DFT (r2SCAN) run on orthorhombic Ag-Zn-Ga compound Ag4Zn2Ga (Cmmm) finished: plasma energy ħω_p = 6.36 eV, Fermi velocity vF (rms) = 9.40 ×10⁵ m/s, product of resistivity and mean free path = 12.2 ×10⁻¹⁶ Ω m², lowest plasma frequency ωp = 5.22 eV, maximum plasma frequency = 7.35 eV, resistivity × MFP along the best axis = 9.58 ×10⁻¹⁶ Ω m²
DFT (r2SCAN) run on CaMgSi2 (Pnma) finished: theoretical band gap = 0.00 eV